Computed values

| crystal | system | method | remark | free-surface segregation energy in copper, solute on the Cu fracture surface, referenced to a bulk substitutional site (negative if bound) [eV] |
|---|---|---|---|---|
| Fe at the coincidence interface of Cu(111) with bcc Ta(110) | one solute atom per 0.78 nm², matched at 14:10 surface cells, rotated by 10.2°, Ta strained by 3.1% and -2.7% | DFT-r2SCAN | not checked against measurements; an idealized interface, with no sites tried inside the Ta; the conductor would break within itself first | -0.04 |